Crystal & Space group & Theory & Remark & Theoretical bandgap energy [eV] \\
\hline
AlPd₂Mg₂ & Immm & r2SCAN & - & 0.00 \\
NdTl₂KI₆ & R3 & HSE06 & 4f levels left out & 3.70 \\
SbTe & P3̄m1 & HSE06 & - & 0.00 \\
PuMgBa₂S₅ & Cmc2₁ & r²SCAN+rVV10 & - & 0.65 \\
Tl2Ag5F12 & P-1 & HSE06 & - & 1.80 \\
ZnAu₄Cu₂ & I4/mmm & HSE06 & - & 0.00 \\
Pd₂NaS₃ & P3̄m1 & HSE06 & - & 1.39 \\
VFr₂I₆ & R3̄m & HSE06 & - & 0.82 \\
VNaOF₄ & P2₁/c & HSE06 & - & 5.37 \\
PuFeY₂O₈ & Cmmm & HSE06 & - & 2.72 \\
Al₂Cu₈Ge & C2/m & r2SCAN & - & 0.00 \\
La2CuAu3Si4 & P-4m2 & r2SCAN & - & 0.00 \\
Pt₃Pd₃Ni₂ & Immm & r2SCAN & - & 0.00 \\
ordered Rb₁.₅Na₀.₅ZnH₄ & P3̄m1 & HSE06 & - & 4.96 \\
AuNi₄La₂Si₃ & P4̄m2 & r2SCAN & - & 0.00 \\
VNaK₂OF₅ & I4mm & r²SCAN+U & - & 2.33 \\
PdAu3I8 & C2/m & r²SCAN+rVV10 & - & 0.00 \\
FeLi₂P₂O₇ & C2/c & HSE06 & - & 4.31 \\
Ce2(C3H2O6)3·6H2O & R32 & HSE06 & - & 4.00 \\
Zn₆Ag₃Pd & P2₁/m & r2SCAN & - & 0.00 \\
CoK₂O₃ & Cmcm & HSE06 & - & 2.30 \\
SnAg₄Se₅ & I4/m & HSE06 & - & 0.00 \\
C9H13ClCuN2O3 & P21 & HSE06 & - & 3.86 \\
Pb₃Rb₂O₆ & C2/m & HSE06 & - & 1.98 \\
Ru₂AuO₃F₆ & Cm & HSE06 & - & 1.89 \\
iron uranate & Pca2₁ & HSE06 & - & 1.54 \\
Cd₃RbCs₄F₁₂ & Im3̄m & HSE06 & - & 0.00 \\
Mn5Pd6Al & Immm & r2SCAN & - & 0.00 \\
ordered Na₀.₅Li₀.₅CeBr₄ & P2/m & HSE06 & - & 4.47 \\
Fe₂CeGeN & Cmcm & HSE06 & - & 0.00 \\
GaKI₄ & P2₁/c & HSE06 & - & 3.54 \\
USrCl₆ & R3̄ & r²SCAN+U & - & 1.92 \\